DFT results

optB88-vdW gives monoclinic MgPb2SnSe4 [C2/m] (at 3 GPa) (remark: without LO-TO splitting) a maximum zone-center phonon frequency (no LO-TO splitting) of 219 1/cm.